DFT results

We ran r²SCAN+rVV10 on a surface N atom (bonded to H and Si, and to Hf of the adsorbate; accepting an H bond from N, donating an H bond to N; 0.1 Å above the adsorbate-free surface's top heavy atom) beside the adsorbed product of the step N-H* + Hf(MeCp)2Me(OMe) → N-Hf(MeCp)2(OMe)* + CH4 on β-Si3N4(0001) with 6.0 NH2 and 6.0 NH per nm² (coverage 0.67 per nm²) (remark: the product may have lower forms) and found that its bond distance R(N–H) is 1.03 Å, its bond distance R(N–Si) is 1.72 Å, its bond length between surface N and adsorbate Hf is 2.08 Å, its H···A hydrogen-bond length (accepted from N) is 2.36 Å and its H-to-acceptor separation in the H bond donated to nitrogen is 2.06 Å.